Calculated properties

| crystal | symmetry | system | theory | computed band gap [eV] | experiment |
|---|---|---|---|---|---|
| Mn2IrCo2PdGa2 | P-4m2 | -1.2% biaxial strain in the (001) plane | DFT-PBEsol | 0.00 | - |
| Bi$_{2}$Ge$_{2}$O$_{7}$ | C2/m | - | MN15 | 4.84 | - |
| Cs$_{3}$SbO$_{4}$ | Imm2 | in the unit cell of Cs$_{3}$BiO$_{4}$ | B1WC | 4.17 | - |
| Ru$_{3}$PtNiAl$_{5}$ | P4mm | under +1.5% shear between [001] and [100] | DFT-HSE06 | 0.00 | - |
| KTaO$_{3}$ | Pm$\bar{3}$m | +0.5% equibiaxial strain in (110) | DFT-HSE06 | 3.47 | unstrained KTaO3 (perovskite, Pm-3m): band gap 3.6 eV |
| PbZrO$_{3}$ | Amm2 | under uniaxial strain of +1.5% in the [001] direction | r²SCAN+SOC | 2.87 | - |
| GaAl$_{5}$P$_{4}$As$_{2}$ | Cm | +1% equibiaxial strain in (001) | DFT (LDA) | 1.45 | - |
| Fe$_{2}$Al$_{9}$ | P2$_{1}$/c | - | PBEsol+DMFT | 0.00 | - |